[r²SCAN] V_O with NH added, near the amorphous La2O3/amorphous SiO2 interface, a-La2O3 side of interface 1, d = 0.5 Å (remark: one site in one model; the passivant doesn't stay bonded at the defect; includes a wider rearrangement of the stack; its depth differs with its charge; not checked against measurements): binding energy (positive if bound) relative to a free NH radical (Fermi level at the CBM of amorphous La2O3) = 6.85 eV
[r²SCAN] an O vacancy with added NH near the interface of amorphous HfO2 on amorphous SiO2, 1.2 Å into the amorphous HfO2 from interface 1 (remark: one site in one model; its depth differs with its charge; not checked against measurements): binding energy (positive if bound) relative to a free NH radical (charge +1 before and after) = 4.42 eV